* GaB2N2P in I-4m2, no. 119, external pressure of 6 GPa: PBEsol (remark: without LO-TO splitting) highest zone-center phonon 949 cm-1
* NaGaSiO4 in I-4, no. 82: HSE06 (remark: doubtful) hole mass (harmonic mean over directions) 2.841 m_e